DFT results

According to ωB97X-D3(BJ), the reactant complex of the gas-phase ligand exchange NbF5 + SiH3N(CH3)2 → Nb(N(CH3)2)F4 + SiH3F (singlet) has a Nb-F distance (bond that the reaction breaks) of 1.88 Å, a Nb-F Mayer bond order (bond that the reaction breaks) of 0.87, a Si-N distance (bond that the reaction breaks) of 1.80 Å, a Si-N Mayer bond order (bond that the reaction breaks) of 0.86, a Nb-N distance (bond that the reaction forms) of 2.35 Å and a Nb-N Mayer bond order (bond that the reaction forms) of 0.38.